Computed values

r²SCAN+rVV10 predicts that tetragonal Ca1 O4 Pt2 (P4_2/mmc) (remark: the magnetic order is undecided) has a highest magnetic moment on any atom of 0.10 μB, a net magnetization of 0.07 T, a Fermi-level spin polarization magnitude of 25 % and an energy by which FM order is favored over the best competing order of 1 meV per magnetic atom.